DFT results

According to DFT (PBEsol), C diffusion along the coincidence interface of Rh(111) with Ti(0001) (matched at 16:13 surface cells, rotated by 13.9°, Ti strained by 1.6% and 1.6%) (remark: the same calculation in r2SCAN missed its lab check; an idealized interface; the defect probably lies lower away from the interface) has an E(C_i) − E(most stable C state there) of 0.00 eV.